When a (110)-oriented slab of Mg2ZrTi (about 8 Å thick) is calculated with DFT (PBEsol), the work function is 3.6 eV.

We ran DFT-LDA on neutral antisite germanium on the silicon sublattice (next to 1 Ge and 3 Si) in SnSiGe2 in No. 156 (32-atom cell) (remark: doubtful) and found that its density of states within about 0.4 eV of the Fermi level is 0.146 states/eV per atom.

We ran PBEsol+SOC on Mn3Ir(1 1 1) in No. 221 (8.2 Å film) (remark: doubtful: the cells may be in different spin or electronic states, so their differences needn't come from the stated change) and found that its largest spin moment on one atom is 0.946 μB.

When the (100) surface of CaPtGe in Imm2 (4.3 Å film) is calculated with DFT (PBEsol), the surface energy is 1.1 J/m².